HISS gives the W_Hf–H_i pair in monoclinic HfO2 in P21/c (net spin 2 μB at charge -1 and 1 μB at charge -2, in a metastable form at charge -2) (remark: from an extrapolated curve; such values missed their lab check) a relaxation energy (charge -2, from the geometry of charge -1) of 1.03 eV and a Huang Rhys factor (charge -2, from the geometry of charge -1) of 35.
DFT-r2SCAN gives an O atom (bonded to 2 Ga and 1 Zn; 3.83 Å from the defect) at interstitial H (charge -1; as H on metal; nearest metals Zn at 1.6 Å, Ga at 1.9 Å, Ga at 2.9 Å, Ga at 2.9 Å and Ga at 3.0 Å) in amorphous oxide of Ga and Zn in the atomic ratio 2:1 (remark: not checked against measurements; a learned potential made the glass; usually not the lowest form at this charge; without the cell's charged background, about 0.2 eV higher per unit of positive charge; with the core hole its sign may differ) an initial-state O 1s binding-energy shift (relative to its element's mean in the defect-free film) of -0.48 eV and an initial-state O 1s binding-energy shift (relative to the same atom without the defect) of -0.12 eV.
RPBE ΔSCF on r2SCAN+rVV10 geometries predicts that a C atom (bonded to 3 H and C; one of 3 alike) of intact adsorbed tBuOH on clean (010)-oriented NiSi surface (Pnma convention, b shorter than a and c) (coverage 0.89 per nm²) (remark: its lab check passed, but had no case like this; the thin slab distorts; the surface is metastable, as it has a lower form; the hole is probably overscreened in this small cell) has a core-level C 1s binding energy (from the Fermi level, calibrated to one measured line) of 285.44 eV.
HSE06 ΔSCF on r2SCAN+rVV10 geometries gives a surface Cu atom (bonded to H and O, and to C of the adsorbate; 0.6 Å below the adsorbate-free surface's top heavy atom) beside reacted AlEt3 (split into C4H10Al (on Cu and O) and C2H5O (with O from the slab, with no bond to the surface)) on bare Cu2O(111) (coverage 0.81 per nm²) (remark: its lab check passed, but had no case like this; another termination may be more stable; the surface is metastable, as it has a lower form; other products may be lower; less sure for a transition metal in a compound) a core-level Cu 2p3/2 binding-energy shift (relative to the substrate's own line) of 0.75 eV.
r2SCAN+rVV10 predicts that rock salt Al0.75Sc0.25N with P on 2.08% of the anion sites (stress-free, one quasi-random Al36Sc12PN47 cell) has an effective coordination number of Al of 5.8, a mean bond length of Al of 2.059 Å, an effective coordination number of Sc of 5.9, a mean bond length of Sc of 2.164 Å, an effective coordination number of N of 5.8 and a mean bond length of N of 2.079 Å.
DFT-r2SCAN predicts that Hf migration by the interstitial mechanism in CaF2 in Fm-3m (path: the lowest for long-range travel, charge +2) (remark: a rival form or path lies close; the supercell may bias an open shell's anisotropy; not checked against measurements) has a migration barrier at a hydrostatic volume change of -1.5% of 2.910 eV, a migration barrier at a hydrostatic volume change of +1.5% of 2.723 eV, a migration barrier at -2% biaxial strain in the (001) plane in the most favourable orientation of 2.842 eV, a migration barrier at +2% biaxial strain in the (001) plane in the most favourable orientation of 2.472 eV, a migration barrier at -1% strain under uniaxial stress along [110] in the most favourable orientation of 2.747 eV and a migration barrier at +1% strain under uniaxial stress along [110] in the most favourable orientation of 2.728 eV.
rev-vdW-DF2//r2SCAN+rVV10 gives the reaction C2H5* + H* → C2H6(g) (recombinative desorption) at two bonded surface atoms (In-C2H5 and P-H) on otherwise clean InP(111)A-2×2 (1.80 nm² cell) (remark: r2SCAN+rVV10 missed its lab check on barriers; a higher saddle may lie on the way) an activation barrier of 1.54 eV and a reverse barrier (from the adsorbed products) of 2.13 eV.
LAK on r2SCAN geometries gives a Ga atom (bonded to 4 O; 3.00 Å from the defect) at an O vacancy (charge 0; the missing O was bonded to 2 In, 1 Ga and 1 Zn; nearest metals Ga at 1.6 Å, In at 1.9 Å, Zn at 2.3 Å, In at 2.7 Å and Ga at 3.0 Å) in amorphous In-Ga-Zn oxide (In:Ga:Zn = 1:1:2) (remark: such values missed their lab check; a learned potential made the glass; includes a lasting rearrangement of the glass) a quadrupole coupling C_Q of ⁷¹Ga of 9.8 MHz.
HSE06 ΔSCF on r2SCAN geometries gives the nearest metal to an H on metal at interstitial H (charge -1) in amorphous In-Ga-Zn oxide (In:Ga:Zn = 2:1:3) (remark: not checked against measurements; a learned potential made the glass; some sites aren't minima in HSE06; some sites include a lasting rearrangement of the glass; most sites probably have a lower form) a scatter (1σ) of the core-level Zn 2p binding-energy shift (over 17 sites where that is Zn) of 0.34 eV.
HSE06 ΔSCF on r2SCAN+rVV10 geometries gives an N atom (bonded to 2 C and Ta; one of 4 alike) of intact adsorbed Ta(NMe2)5 on Si(100)-(2×1), with one F on each dimer atom (coverage 0.85 per nm²) (remark: not checked against measurements; at best metastable, as a reacted form is lower) a core-level N 1s binding-energy shift (relative to N bonded to 2 C and Ta in gaseous Ta(NMe2)5, a mean over 5 such atoms) of 0.88 eV.
LAK ΔSCF on r2SCAN geometries gives a Ga atom (neighbours O at 1.82, 1.86 and 1.90 Å; H at 1.58 Å; nearest metal Ga at 2.96 Å; 1.58 Å from the defect) at an O vacancy holding one H (charge +1; as H on metal; the missing O was bonded to 1 Ga and 2 Zn; nearest metals Ga at 1.7 Å, Zn at 2.0 Å, Zn at 2.1 Å, Ga at 3.0 Å and Zn at 3.4 Å) in amorphous oxide of Ga and Zn in the atomic ratio 1:2 (remark: not checked against measurements; a learned potential made the glass; without the cell's charged background, about 0.2 eV higher per unit of positive charge) a core-level Ga 2p binding-energy shift (relative to its element's mean in the defect-free film) of 0.46 eV.
HSE06-D3(BJ)//r2SCAN+rVV10 gives the etch step *OH + *OH → *O + H2O(g) (H2O forming from OH and a neighbouring OH; once the site has reacted with 2 HBr) on pristine bixbyite In2O3(111) (1.78 nm² cell) (remark: not checked against measurements; the initial surface may have a lower form) a reaction energy (to the separated products) of 2.65 eV.